Calculated properties

Crystal & Case & Method & Remark & Quadrupole interaction constant C_Q of the ⁷¹Ga nucleus [MHz] \\
\hline
InGaZnO4 in a low-density amorphous state at 4.75 g/cm³ & Ga atom (bonded to 3 O; to 4 O without the defect; 2.47 Å from the defect) at an O vacancy (charge +2; the missing O was bonded to 1 Ga and 2 Zn; nearest metals Ga at 2.5 Å, Zn at 2.8 Å, Zn at 2.9 Å, In at 3.0 Å and Ga at 3.7 Å) & HSE06 on r2SCAN geometries & such values missed their lab check; a learned potential made the glass & 59.5 \\